Simulation summary

1. Al2TeSe4 [I4/m], at 300 K: r2SCAN+rVV10 heat-carrier mean free path (median) 52 nm, median group speed of heat-conducting phonon modes 2.0 km s⁻¹, median phonon lifetime (heat-carrying modes) 23 ps